First-principles data

Q: What does r2SCAN+D3(BJ) give for HfZrTa2Se8 (P2/m)?
A: The density of states within about 0.4 eV of the Fermi level is 0.381 states/eV per atom.

Task: estimate the r2SCAN result for MnCuCdIn (P4mm).
Answer: density of states within about 0.4 eV of the Fermi level 0.396 states/eV per atom, spin polarisation near the Fermi level -41.25 % and largest spin moment on one atom 3.597 μB

Q: What does r2SCAN+rVV10 give for NbWSSe3 (Pmm2)?
A: The density of states within about 0.4 eV of the Fermi level is 0.385 states/eV per atom.

Q: What does LAK give for Si6GeCSn4 (Pm) (1/1 superlattice)?
A: The density of states within about 0.4 eV of the Fermi level is 0.157 states/eV per atom.

Task: estimate the SCAN result for CuRuRhNiAl4 (Pm) (2/2 superlattice).
Answer: density of states within about 0.4 eV of the Fermi level 0.324 states/eV per atom

Task: estimate the PBEsol result for HfMoV2O8 (C222) (1 + 1 superlattice).
Answer: density of states within about 0.4 eV of the Fermi level 0.540 states/eV per atom, spin polarisation near the Fermi level 81.25 % and largest spin moment on one atom 1.467 μB

Q: What does PBEsol give for MnNi3Zn4 (P4/mmm)?
A: The density of states within about 0.4 eV of the Fermi level is 0.489 states/eV per atom, the spin polarisation near the Fermi level is -24.07 % and the largest spin moment on one atom is 2.807 μB.

Q: What does PBE give for PdNiGe2 (Pmc21)?
A: The density of states within about 0.4 eV of the Fermi level is 0.324 states/eV per atom.